First-principles data

Compound	Symmetry	System	Theory	Defect's formation energy in mid-gap, under the growth that favours it [eV]	Interstitial's formation energy in mid-gap, from its element [eV]
CuGe12Si16P3	P1	F interstitial	the study of a defect (r2SCAN, against HSE06's band edges)	1.71	-2.51